Simulation summary

Calculations on tetragonal Au₃Ga₄MgSr₂ in P-4m2, tetragonal with r²SCAN-L yield a density of states within about 0.4 eV of the Fermi level of 0.482 states/eV per atom.

Calculations on a two-dimensional structure of triclinic AlCdCl₄ in P-1, triclinic (2 layers) with r²SCAN+rVV10 yield an ionization energy of 6.70 eV.

Calculations on a neutral fluorine vacancy (3-fold site) in monoclinic BaF₈Sr₂Zn in P2/m, monoclinic (36-atom cell, from the pure elements) with HSE06 (remark: doubtful: it includes the strain energy of another functional's geometry) yield a formation energy of 5.58 eV.

With r²SCAN, we obtain for Ca2Au2Al in C2/c a shortest distance between two atoms of 2.606 Å.

With r²SCAN, we obtain for the rhombohedral GeMoO₂(11-20) surface in R-3m, rhombohedral (4.2 Å film) (remark: doubtful) a density of states within about 0.2 eV of the Fermi level of 0.372 states/eV per atom.

With PBEsol, we obtain for cubic In₂OSc₆ in Fm-3m, cubic a volume of 19.4 Å³/atom.

Calculations on a neutral Ga vacancy in Pt4Ni3Ga in C2/m (32-atom cell, from the pure elements) with r²SCAN (remark: doubtful: it includes the strain energy of another functional's geometry) yield a formation energy of 2.32 eV.

Calculations on a sheet of ScGeTe3 in P21/m (1 layer) with rVV10 yield a work function of 5.53 eV.

With r²SCAN, we obtain for a zirconium-for-iron substitution in epsilon-iron monosilicide (1 in 32) (remark: doubtful: the cells may be in different spin or electronic states, so their differences needn't come from the stated change) a substitution energy of 0.80 eV.

Calculations on a neutral interstitial hydrogen atom in orthorhombic K₂MnSe₂ in Ibam, orthorhombic (30-atom cell) with PBEsol (remark: not the ground state) yield a net spin moment of the cell of 29 μB.

Calculations on tetragonal Ni₄Rh₃ in I4/mmm, tetragonal with PBEsol yield a lowest optical phonon at the zone centre (negative if imaginary) of 86.48 cm⁻¹.

With RPA@r²SCAN, we obtain for MoSiGe in P3212 an energy of mixing from MoSi2 and MoGe2 in the P6222 structure of 18.92 meV/atom.

With r²SCAN, we obtain for Ti substituting for Ta (4-fold site) in Ta3Si in P1 (1 in 24) a lattice constant a of 5.112 Å, a lattice constant b of 7.688 Å, a lattice constant c of 7.684 Å, a mean distance from the doped site to its 4 nearest neighbours of 2.616 Å and a change in volume per atom of -0.190 %.

Calculations on a neutral cesium vacancy in monoclinic Cs₂Pb₂STe₂ in C2/m, monoclinic (28-atom cell) with HSE06 yield a calculated widest gap near the Fermi level of 1.315 eV and a calculated gap between filled and empty levels of 0.000 eV.

Calculations on tetragonal Mo₃W₂ in I4/mmm, tetragonal with OFR2 yield a density of states within about 0.2 eV of the Fermi level of 0.534 states/eV per atom.

With r²SCAN+rVV10, we obtain for monoclinic Bi₂In₃S₆Sb in Cm, monoclinic a bulk modulus of 31 GPa.